Simulation summary

Formula  Symmetry  Theory  Remark  Magnetization M [μB per atom]
Nb3N5  Cmcm, #63  r²SCANh  -  0.00
Cr5VO10  P1, #1  r²SCAN+U  the magnetic order is undecided  0.94
ZnAl2SiO6  Cmce, #64  r²SCAN  -  0.00
Ni4PdPt  P4/mmm, #123  r²SCAN  -  0.66